According to PBEsol, the band of the O-H stretch of hydrogen-bonded OH bonded to Si (mixed with the O-H stretch of hydrogen-bonded OH bonded to Hf and Si; one mode per cell) at the reacting site after the step O-HfI3* + H2O → O-HfI2(OH)* + HI (earlier: HfI4 binds at O-H and loses I as HI) on α-cristobalite SiO2(101) with a single-silanol density of 4.9 nm⁻² (lateral cell size 1.6 nm²) (remark: such values missed their lab check in r2SCAN+rVV10; the product may have lower forms) has a harmonic wavenumber of 2980 cm-1.